At the detailed balance with unit sticking on rev-vdW-DF2 level, the Ir(acac)(CO)2 surface species (acac = 2,4-pentanedionate) on (211)-oriented Ir (acac: acetylacetonate) (remark: this method missed its lab check on binding energies) shows a log10 k_des (s⁻¹) at 200 °C of -28.1, a log10 k_des (s⁻¹) at 300 °C of -20.1 and a log10 k_des (s⁻¹) at 400 °C of -14.4.

According to TASK on r2SCAN geometries, GaN:Si (P63mc, [Si] = 1.2×10²¹ cm⁻³, 2.78% of Ga sites) (periodic charge-neutral doping, pristine r2SCAN lattice constants, SOC not included) (remark: not checked against measurements) has a ratio of free-electron concentration to dopant concentration of 1.

According to GGA-PBEsol, the symmetric Σ9 [1-10] tilt grain boundary with (221) boundary plane in fcc Rh (remark: the same calculation in r2SCAN missed its lab check) has a grain boundary energy of 1.328 J/m^2.

At the ωB97M-V/SMD//B3LYP-D4 level, the wet-etch step in which HF in water breaks the Ge-Si bond of the SiGe cluster model Ge(OH)3-SiH3 (plus 3 explicit H2O, etchant conc. 1 M, proceeding associatively) (remark: this method missed its lab check; ωB97M-V's barriers for Ge and SiGe are far above those from measured etch rates) shows a contribution of the gas-phase electronic energy to Δ‡G at T = 25 °C of 136.9 kJ/mol, a continuum solvation contribution to ΔG‡ at 25 °C of -17.5 kJ/mol, a ZPE correction to the activation free energy at 25 °C of 2.3 kJ/mol, a finite-temperature enthalpy correction to the Gibbs free energy barrier (without ZPVE) at 25 °C of -0.4 kJ/mol and an entropic barrier −TΔS‡ at 25 °C of 49.2 kJ/mol.

According to ωB97M-V//ωB97X-D3(BJ), gas-phase cleavage of Pt(CO)3(NH3)⁺ into Pt(CO)2(NH3) and CO with charge retention on CO (remark: not checked against measurements) has a ΔE of dissociation at 0 K of 7.48 eV.

According to PBEsol (partly with r2SCAN force constants) + T-matrix and Boltzmann transport, Sb incorporated on the As sublattice in ZB InAs (neutral charge state) (remark: the same calculation in r2SCAN missed its lab check; the host's gap nearly or wholly closes in this functional) has a κ_L at room temperature with 1 × 10¹⁷ defects/cm³ of 20.8 W m-1 K-1, a phonon thermal conductivity at room temperature and a defect density of 1 × 10¹⁸ cm⁻³ of 20.7 W m-1 K-1, a lattice thermal conductivity κ_l (300 K, 1e19 defects/cm³) of 20.1 W m-1 K-1, a lattice thermal conductivity at room temperature for a defect concentration of 1 × 10²⁰ cm⁻³ of 16.9 W m-1 K-1 and a 300 K lattice thermal conductivity at a defect density of 1E21 cm-3 of 10.4 W m-1 K-1.

According to r2SCAN + SOC + Boltzmann transport with a constant mean free path, the scandium osmium boride Sc2Os5B4 (Pbam) (DFT-r2SCAN optimised structure, c_0 < a_0 < b_0) (remark: the same calculation in r2SCAN missed its lab check; so anisotropic that a polycrystal's value can lie far from the mean) has an ordinary Hall coefficient R_0 at 295 K in a weak field parallel to a (negative for electron-like carriers) of 12.3 ×10⁻¹⁰ m³/C, an ordinary Hall coefficient R_0 at 295 K in a weak field parallel to b (negative for electron-like carriers) of -29.2 ×10⁻¹⁰ m³/C, a low-field ordinary Hall coeff. (295 K, B ∥ c, n-type negative) of -9.16 ×10⁻¹⁰ m³/C and a direction-averaged ordinary low-field Hall coefficient R_H at 295 K (negative for electrons) of -8.69 ×10⁻¹⁰ m³/C.

According to PBEsol (partly with r2SCAN force constants) + T-matrix and Boltzmann transport, Gd incorporated on the Al sublattice in α-Al2O3 (neutral defects, 1 × 10²⁰ cm⁻³, directionally averaged) (remark: the same calculation in r2SCAN missed its lab check; may not be converged in the phonon mesh) has a reduction in lattice thermal conductivity at room temperature of 35 % and an additional thermal resistivity at room temperature of 15 m K/kW.

At the HSE06-D3(BJ)//r2SCAN+rVV10 level, the reaction O-Hf(NMe2)3* + H2O → O-Hf(NMe2)2(OH)* + HNMe2 (co-reactant's ligand exchange; following O-H* + Hf(NMe2)4 → O-Hf(NMe2)3* + HNMe2; the grafted Hf is bonded to two O and one OH of the surface) on hydroxylated monoclinic-phase HfO2 (001), bridging OH site density 7.6 per nm² (1.06 nm² supercell) (remark: not checked against measurements) shows an E_ads before reaction (negative = bound) of -0.91 eV, a reaction energy from separated reactants to separated products of -0.26 eV, an overall reaction energy at the best site found, separated reactants to separated products of -0.92 eV, an energy of the adsorbed products relative to the separated reactants, before desorption of -1.05 eV and a desorption energy of the gas-phase product of 0.79 eV.

At the r2SCAN ΔSCF on r2SCAN+rVV10 geometries level, a C atom (in C8H10O2Ru; bonded to O and Ru, and to 2 W of the surface) of the adsorbed product of the step Ru(dmbd)(CO)3 → Ru(dmbd)(CO)2* + CO* (dmbd = 2,3-dimethylbutadiene) on uncovered (110) face of tungsten (at a coverage of 0.88/nm²) (remark: not checked against measurements; the product may have lower forms) shows a C 1s core-level shift (work function of the adsorbate-free surface added) with respect to C bound to O and Ru in gaseous Ru(dmbd)(CO)3 of -3.11 eV, an initial-state part of the C 1s shift (relative to C bonded to O and Ru in gaseous Ru(dmbd)(CO)3, after adding the adsorbate-free surface's work function) of 0.11 eV and a final-state (screening) part of the C 1s shift (relative to C bonded to O and Ru in gaseous Ru(dmbd)(CO)3, after adding the adsorbate-free surface's work function) of -3.22 eV.

According to PBEsol on r2SCAN+rVV10 geometries, SrTiO3 (perovskite, 4 f.u. cell, 1 Ba in place of Sr) ((001) film at -3% biaxial strain, space group Cmm2, pseudocubic axes a ≤ b) (remark: this method missed its lab check; for one orientation of the dopants) has an ε_∞,aa of 6.18, a high-frequency relative permittivity ε_∞ in the b direction of 6.12 and an electronic (ion-clamped) permittivity along c of 5.33.

At the r2SCAN on HSE06 geometries level, a B–vacancy defect pair (B_Ga–V_Ga) in wurtzite GaN (charge -1, spin 1, about C1 symmetry, nucleus: Ga with 4 N at 1.93 to 2.00 Å, 2.0 Å from the atom with the most spin) (remark: the isotropic part lacks core polarization; in a test radical the isotropic part was over 25% off the all-electron value) shows a Fermi contact term for ⁶⁹Ga of -49.5 MHz and a dipolar hyperfine coupling T(⁶⁹Ga) (A∥ = A_iso + 2T) of 1.49 MHz.